Calculations on VHI (P63/mmc) (at 4 GPa) with DFT-PBE yield a lattice constant a of 4.654 Å, a lattice constant c of 6.932 Å, a density of 4.569 g/cm³, a mean distance to the nearest neighbour of 2.051 Å, a shortest distance from V to its first shell of neighbours of 1.733 Å and a longest distance from V to its first shell of neighbours of 1.733 Å.